DFT results

Compound & Symmetry & Case & Theory & Remark & Result & observed \\
\hline
TiRuRhAl & F-43m & Si substituting for Al, 1 in 8 & optB88-vdW & doubtful: it includes the strain energy of another functional's geometry & substitution energy 0.71 eV & - \\
NiTi & Pnma & (001) surface, 10.1 Å film & HSE & - & calculated energy gap 0.00 eV & bulk NiTi (phase not stated): band gap 0 eV (metallic, no gap) \\
Cd$_{3}$Zn$_{4}$S$_{7}$ & Cm, no. 8 & Va$_\text{S}^{0}$ center (site 4 of 7), supercell size: 28 atoms, reference: pure elements & SevenNet-l3i5+D3(BJ) (machine-learned potential) & - & E$_{f}$ 2.77 eV & - \\
CaMgGa$_{2}$Al & - & (100)-oriented film, ~11 Å thick, outermost Al replaced by In & DFT-LDA & - & work function 4.14 eV & - \\